{"compound": "monoclinic (P21/c) ZrO2 with Gd on 6.25% of the cation sites, Ge on 3.12% of the cation sites and compensating vacancies on 1.56% of the O sites", "system": "stress-free, one quasi-random Zr29Gd2GeO63 cell", "method": "r2SCAN+rVV10", "average AIM (Bader) charge of Gd [e]": 2.20, "average AIM (Bader) charge of Zr [e]": 2.68, "average AIM (Bader) charge of Ge [e]": 2.46, "average AIM (Bader) charge of O [e]": -1.34}
{"compound": "surface step SiH4* + Cl* → SiH3* + HCl* on an Mo(110) slab carrying 8.9 preadsorbed Cl atoms per nm²", "system": "1.12 nm² surface supercell", "method": "r2SCAN+rVV10//rev-vdW-DF2", "remark": "the same calculation in rev-vdW-DF2 missed its lab check on clean surfaces' barriers; an adsorbed state may be short-lived; it may split as it lands; a lower path, on which other bonds change too, may exist; only an estimate, as no saddle converged", "activation energy Ea (reference: reactants adsorbed separately) [eV]": 2.00}
{"compound": "H-terminated Si(100)-(2×1) (one H per dimer atom)", "system": "O atom (in C3CoNO4; bonded to N, and to Si of the surface) of reacted Co(CO)3(NO) (inserted into a surface Si-Si bond), adsorbed at an areal density of 0.85/nm²", "method": "r2SCAN ΔSCF on r2SCAN+rVV10 geometries", "remark": "not checked against measurements; other products may be lower", "initial-state term of ΔEB(O 1s) relative to O attached to N in Co(CO)3(NO) gas [eV]": -2.22}
{"compound": "gaseous Hf(NCO)4", "system": "name: tetrakis(isocyanato)hafnium", "method": "ωB97X-D3(BJ)", "Hirshfeld charge on Hf [e]": 0.98, "Hirshfeld charge on each isocyanato ligand [e]": -0.24}
{"compound": "Σ19 (532)[-111] symmetric tilt grain boundary in rock-salt MgO", "method": "HSE", "remark": "not checked against measurements", "ideal work of separation [J/m2]": 1.74}
{"compound": "bare NiSi(010), in the setting Pnma, whose b is the shortest axis", "system": "Cl atom (bonded to Si of the surface) of reacted HCl (split into Cl (on Si) and H (on Si)), coverage 0.89 per nm²", "method": "r2SCAN+rVV10", "remark": "the thin slab distorts; the surface is metastable, as it has a lower form; other products may be lower", "chlorine–silicon bond distance to the surface [angstrom]": 2.09, "perpendicular height above the outermost heavy atom of the adsorbate-free substrate [angstrom]": 2.1}
{"compound": "S substituting for Mo at the coincidence interface of tetragonal MoSi2(110) with β-Si3N4(0001)", "system": "A = 0.53 nm² per solute, coincidence lattice of 3:1 surface meshes, azimuthal rotation 29.9°, Si3N4 strained by 3.1% and 2.8%", "method": "RPBE", "remark": "the same calculation in r2SCAN missed its lab check; an idealized interface, with no sites tried inside the Si3N4; the fracture surfaces are metastable; includes a transfer of charge that parted faces wouldn't have", "Rice-Wang change in cleavage work per impurity atom (negative when embrittling), impurity left on the Si3N4 side of the cleaved interface [eV]": 0.51}
{"compound": "reduced-density amorphous InGaZnO4 (ρ = 5.53 g cm⁻³)", "system": "Ga atom (neighbours O at 1.84, 1.86 and 1.91 Å; nearest metal Zn at 2.70 Å; 1.58 Å from the defect) with the most spin in its sphere at an O vacancy (charge +1; the missing O was bonded to 2 Ga and 3 Zn; nearest metals Ga at 1.6 Å, Zn at 2.3 Å, Zn at 2.4 Å, Ga at 2.4 Å and Zn at 2.4 Å)", "method": "HSE06 on r2SCAN geometries", "remark": "a learned potential made the glass; this form is never the stable one in HSE06", "local s spin magnetization inside the PAW sphere [electrons]": 0.087, "p-orbital spin population in the atom's PAW sphere [electrons]": 0.083, "d contribution to the atomic spin moment inside the PAW sphere [electrons]": 0.017}